Simulation summary

the gas-phase abstraction Si(CH3)4 + OH → Si(CH2)(CH3)3 + H2O | ωB97X-D3(BJ) | new O–H bond length in the second product 0.96 Å | Mayer's bond order for the new oxygen-hydrogen bond in the second-listed product 1.00 | O Hirshfeld charge (product 2) -0.33 e
gas-phase reaction of Ru(CO)3 with CH3OH giving the oxidative-addition product RuH(CH3O)(CO)3 | ωB97X-D3(BJ) | O–H distance in the product (broken bond) 2.97 Å | Mayer bond order of the broken O-H bond in the product 0.00 | Ru-O distance in the product (new bond) 1.95 Å | Mayer bond index for the Ru-O bond formed in the product 0.73 | Ru-H distance in the product (new bond) 1.56 Å | Mayer bond index for the Ru-H bond formed in the product 0.91